{"formula": "Co3Si", "sg": "P63/mmc", "case": "Hf substituting for Co, 1 in 18", "xc": "GGA-PBEsol", "electronic DOS in a window of about ±0.4 eV centered on the Fermi energy [states/eV per atom]": 1.276}
{"formula": "Ta₅WCN₅", "sg": "Pm", "case": "neutral N vacancy (site 1 of 5), 24-atom cell", "xc": "HSE", "electronic DOS in a window of about ±0.4 eV centered on the Fermi energy [states/eV per atom]": 0.178}
{"formula": "Ir7In", "sg": "Fm-3m", "case": "neutral In vacancy, 32-atom cell", "xc": "HSE", "remark": "doubtful", "electronic DOS in a window of about ±0.4 eV centered on the Fermi energy [states/eV per atom]": 0.564}
{"formula": "Ba₄GeP", "sg": "Fddd", "case": "Sb incorporated on the Ge sublattice, 1 in 4", "xc": "r²SCAN", "electronic DOS in a window of about ±0.4 eV centered on the Fermi energy [states/eV per atom]": 0.551}
{"formula": "Au8In", "sg": "C2/m", "case": "neutral Au vacancy (site 2 of 3), 27-atom cell", "xc": "r²SCAN", "electronic DOS in a window of about ±0.4 eV centered on the Fermi energy [states/eV per atom]": 0.291}
{"formula": "WHg₂TlF₆", "sg": "Immm", "case": "S incorporated on the F sublattice (site 1 of 2), 1 in 18", "xc": "r2SCAN+SOC", "electronic DOS in a window of about ±0.4 eV centered on the Fermi energy [states/eV per atom]": 0.563}
{"formula": "HfFePdAl", "sg": "I4̄m2", "case": "neutral Pd antisite on the Hf site, 32-atom cell", "xc": "GGA-PBEsol", "electronic DOS in a window of about ±0.4 eV centered on the Fermi energy [states/eV per atom]": 0.599, "total magnetic moment per cell [μB]": 0.000, "largest atomic spin magnetic moment [μB]": 1.617}
{"formula": "Ti₃NbMn₄", "sg": "Pmmm", "case": "Ta incorporated on the Ti sublattice (14-fold site), 1 in 12", "xc": "r²SCAN", "electronic DOS in a window of about ±0.4 eV centered on the Fermi energy [states/eV per atom]": 0.975}